DFT results

* CMo (P-6m2), Ta_Mo: RPBE on r²SCAN geometries (remark: not checked against measurements) defect formation energy of dissolved Ta, chemical potentials fixed by bulk Ta and bulk Mo -0.18 eV
* adsorbate-free wurtzite-type ZnO(10-10), surface Zn atom (bonded to 3 O, and to O of the adsorbate; level with the adsorbate-free surface's top heavy atom) beside intact adsorbed MoO2Cl2, adsorption density 0.75 nm⁻²: HSE06 ΔSCF on r²SCAN+rVV10 geometries (remark: its lab check passed, but had no case like this; partly dissociated, with a bond stretched by over 18%; at best metastable, as a reacted form is lower) EB(Zn 2p3/2) − EB(substrate Zn 2p3/2) 0.22 eV
* AlSc (Pm-3m), free-standing (110) slab, 0.48 nm thick,, 2-atomic-layer-thick film: r²SCAN (remark: not checked against measurements) energy per atom relative to the bulk crystal at 0 K 0.665 eV per atom, excess energy per unit nominal surface area at 0 K 1.32 J/m2
* NTa2 (P-3m1), free-standing (10-10) slab, 0.71 nm thick,, 8-layer slab, Ta-terminated on both sides, outermost Ta–Ta interlayer spacing 0.89 Å before relaxation: r²SCAN (remark: magnetic here, unlike the bulk, perhaps spuriously; functionals differ widely on its moments) electronic density of states at the Fermi energy, N(EF) 0.597 states/(eV atom)
* hydroxylated α-Al2O3(0001), with 15.3 bridging OH per nm², band of the O-H stretch of hydrogen-bonded OH bonded to two Al (one mode per cell) at the reacting site after the step O-H* + HfCl4 → O-HfCl3* + HCl, 1.4 nm² cell: r²SCAN+rVV10 (remark: the product may have lower forms) average bond length for the stretching mode 0.964 Å, longitudinal Cartesian force constant between the bonded atoms 47.2 eV/Å², hydrogen-bonding distance r(H···Cl) 2.24 Å
* (-111)-oriented monoclinic HfO2 with a hydroxylated surface holding 2.3 terminal OH, 2.3 bridged OH and 2.3 H2O per square nanometre, N atom (in C8H24N4Ta; bonded to 2 C and Ta, and to Hf of the surface) of the adsorbed product of the step O-H* + Ta(NMe2)5 → O-Ta(NMe2)4* + HNMe2, adsorption density 0.76 nm⁻²: r²SCAN on r²SCAN+rVV10 geometries (remark: the product may have lower forms) Bader atomic charge q(N) in the electronic ground state -1.29 e, QTAIM charge of N in the presence of the core hole, including the hole's charge -1.20 e, screening electrons gained by the adsorbate with the core hole (Bader count, which overstates charge transfer) 0.22
* reaction Ti(cyclo[CCHCHCHCH])Cl3* → TiCl3* + cyclo[CCHCHCHCH]* on Si-terminated C49-TiSi2(021) (axes a < c < b): r²SCAN+rVV10//rev-vdW-DF2 (remark: this method puts whole depositions too far uphill; the surface itself rearranges) surface reaction energy ΔE, each adsorbate in its own cell 0.08 eV
* bare Ag(111), C atom (in C2H6Al; bonded to 3 H and Al; one of 2 alike) of the adsorbed product of the step AlMe3 → AlMe2* + Me*, coverage 0.87 per nm²: r²SCAN ΔSCF on r²SCAN+rVV10 geometries (remark: its lab check passed, but had no case like this; the product may have lower forms) C 1s core-level binding energy (CLBE, Fermi-level reference, aligned to one measured peak) 283.23 eV
* decomposition of adsorbed Mo(PF3)6 to adsorbed Mo(PF3)5 and adsorbed PF3 on Mo(110) with 6.8 preadsorbed O atoms per nm², surface cell area 1.75 nm²: harmonic transition-state theory on optB88-vdW//rev-vdW-DF2 (remark: the same calculation in rev-vdW-DF2 missed its lab check on clean surfaces' barriers; a bond is so stretched that an adsorbate may be little more than its pieces) log10 kb (s⁻¹ per site, unit coverages) at 300 °C -2.2
* AlIr (Pm-3m), Zn diffusing by the vacancy mechanism, Al-site substitutional–vacancy pair, vacancy also on the Al site: r²SCAN (remark: not checked against measurements; the ideal crystal is unstable in this method) impurity–vacancy binding energy (positive if attractive) -0.15 eV
* bare Ga2O3(010) in its β phase, ordered monolayer of the amine C6H7N (R-NH2 → RNH2*, R = phenyl): r²SCAN+rVV10 on rev-vdW-DF2 geometries (remark: not checked against measurements; the uncoated surface has a lower, rebuilt form; a small difference, which magnifies errors) ΔE_rxn per additional molecule for a coverage change from 1.46 to 2.91 nm⁻² (exothermic if negative) -1.8 eV, ΔE_rxn per additional molecule for a coverage change from 2.91 to 4.37 nm⁻² (exothermic if negative) -1.7 eV
* reaction SiH2Cl2* → SiH2Cl* + Cl* on Si-terminated IrSi(011) (axes b < a < c) precovered with 8.9 Cl per nm², surface cell area 1.57 nm²: RPBE//rev-vdW-DF2 (remark: the layer rearranges into a higher form than its reference, and a lower one may exist; the reactant is unbound in this method, so this means little) reaction barrier measured from the adsorbed reactant 2.01 eV
* C (Fd-3m), Al on C's site next to a vacancy of C, net spin 1 μB at charge -2 and 0 μB at charge -3: r²SCAN (remark: an unsure charge correction) total mass-weighted distortion ΔQ (-2/-3) 0.17 amu^½ Å, max. atomic displacement, -2/-3 0.01 Å
* CH3OH* → CH2OH* + H* on Ru(0001) precovered with 11.8 O/nm², surface cell area 1.02 nm²: harmonic transition-state theory on optB88-vdW//rev-vdW-DF2 (remark: the same calculation in rev-vdW-DF2 missed its lab check on clean surfaces' barriers; the barrier may be too high, as the path starts above the reactants' lowest state) base-10 logarithm of the forward reaction rate constant in s⁻¹ at 200 °C 0.0, base-10 logarithm of the forward reaction rate constant in s⁻¹ at 300 °C 2.2, base-10 logarithm of the forward reaction rate constant in s⁻¹ at 400 °C 3.8, log10 kb (s⁻¹ per site, unit coverages) at 300 °C 8.2, log10 γ (reaction probability per gas-phase collision with the surface, no blocking by the layer, 300 °C) -7.8
* a shorted capacitor of wurtzite Al0.67Sc0.33N (0001) between Al(111) electrodes, 8 cation planes thick, ordered alloy with zigzag chains of the rarer cation, fcc Al strained to fit the film, abrupt single-domain model, polarized from bottom to top, with one N vacancy in the layer of cation plane 7 from the bottom, one per 55 Å², neutral cell: LDA on r²SCAN+rVV10 geometries (remark: not checked against measurements; an electrode reconstructed) uncorrected vacancy formation energy referenced to N2 at 0 K 4.66 eV
* bare aluminum (111) substrate, band of the antisymmetric N-C stretch of CH3 bonded to N (mixed with the rock of CH3 bonded to N; the lower in wavenumber of 2 such; one mode per cell) at the reacting site after the step SiMe3* → SiMe2* + Me* (earlier: SiMe3(NMe2) dissociates at its bond to NMe2), cell area 1.1 nm²: PBEsol (remark: not checked against measurements; the product may have lower forms) infrared intensity per cell for polarization perpendicular to the surface 0.0 km/mol
* cubic Dy2O3, Dy-site Cu, lattice site of multiplicity 8 and Wyckoff letter a, bonded to 6 O, bond lengths averaging 2.28 Å: DD-RSH-CAM dNN(Cu–O) at q = +2 1.97 Å, Δr(Cu) from the lattice site, q = +2 0.18 Å, dNN(Cu–O) at q = +1 2.05 Å, Δr(Cu) from the lattice site, q = +1 0.01 Å, dNN(Cu–O) at q = 0 2.07 Å, Δr(Cu) from the lattice site, q = 0 0.00 Å
* amorphous Ga-Zn-O with Ga:Zn = 2:1, O atom (neighbours Ga at 1.83 Å (which has 4 O), Ga at 1.88 Å (5 O), Ga at 1.91 Å (4 O); 3.2 Å from the defect) at an O vacancy (charge 0; the missing O was bonded to 2 Ga and 1 Zn; nearest metals Ga at 1.5 Å, Ga at 1.6 Å, Zn at 3.3 Å, Ga at 3.3 Å and Ga at 3.5 Å), broadened by 1 eV, energy scale aligned to the experimental peak of ZnO: r²SCAN with half a core hole (remark: such values missed their lab check; a learned potential made the glass) E_onset (O K-edge, σ = 0.25 Mb) 532.92 eV, centre of gravity of the oxygen K-edge X-ray absorption spectrum over 528–548 eV 539.72 eV, energy of the 1st of 3 peaks in the oxygen K-edge X-ray absorption spectrum 535.2 eV, O K-edge NEXAFS peak energy (2nd peak out of 3) 538.4 eV, O K-edge absorption peak energy (3rd of 3 peaks) 540.2 eV
* zinc-blende AsB, H_i, charge -1, C3v symmetry, atom: the defect's H, with 1 B as neighbours: r²SCAN largest principal self-force constant with all other atoms frozen 20.4 eV/Å², on-site IFC (intermediate axis, other atoms fixed) 5.21 eV/Å², smallest eigenvalue of the on-site force-constant matrix with all other atoms held fixed 5.20 eV/Å², EZP(H) − EZP(D) in the harmonic approximation 84 meV
* phosphorus-doped GaAs (F-43m) with a dopant concentration of 6.9×10²⁰ atoms/cm³ (3.12% of the arsenic replaced), neutral dopants in a periodic supercell, undoped r2SCAN lattice parameters, without SOC: TASK on r²SCAN geometries (remark: not checked against measurements) conduction band velocity normalized to the undoped band's at the level one electron per dopant would reach (corrected for the dopant array's band folding) 0.99, fraction of spectral weight remaining in the unfolded conduction band at the one-electron-per-dopant filling level 99 %, fraction of conduction-band weight on phosphorus at the level one electron per dopant would fill to 1.7 %, projected weight of the undoped conduction band on the atom to be replaced, at the level one electron per dopant would reach 1.2 %
* adsorbed SiH4 on Si-terminated Mo3Si(110) carrying 5.9 pre-adsorbed I per nm², surface cell area 1.35 nm²: RPBE//rev-vdW-DF2 (remark: the same calculation in rev-vdW-DF2 missed its lab check on clean surfaces; it binds differently on the clean surface) shift in adsorption energy vs. the clean surface (positive if weaker) 0.91 eV
* Al3Hf (I4/mmm), free-standing [100] NW (diameter 0.81 nm), D0_22, 12-atom repeat unit (Al9Hf3): r²SCAN (remark: not checked against measurements; magnetic here, unlike the bulk, perhaps spuriously) energy per atom relative to the bulk crystal at 0 K 1.119 eV per atom, excess energy per unit nominal surface area at 0 K 2.15 J/m2
* rearranged form of hydroxylated tetragonal SrTiO3(001), SrO-ended, with OH that bridge two Sr and lattice OH, after replacing 0.8 OH per nm² by Cl, reaction OH(surface) + HCl(g) → Cl(surface) + H2O(g), 1.21 nm² cell: r²SCAN+rVV10 (remark: not checked against measurements) average reaction energy from zero to this coverage -1.13 eV
* 1L AgGaP2Se6 (CuInP2S6 prototype), optimized from a polar starting geometry: PBEsol (remark: the same calculation in r2SCAN+rVV10 missed its lab check; it has no polar well) upward off-centering of the mobile cation from the layer center 0.000 Å